First-principles data

Crystal	System	Method	Remark	in-plane surface stress τ in the direction of the 5.04 Å cell vector (positive in tension) [N/m]	Surface stress component perpendicular to the 5.04 Å axis (positive in tension) [N/m]	Magnitude of the shear component of the surface stress along the 5.04 Å axis [N/m]
a free-standing (010) film of 6 cation layers cut from antipolar orthorhombic (Pbca) HfO2	indexed on a 10.0 × 5.2 × 5.0 Å cell, with 2 × (O replaced by 2 F) on each face per 50 Å² cell	r2SCAN+rVV10	not checked against measurements	-0.24	-0.16	0.00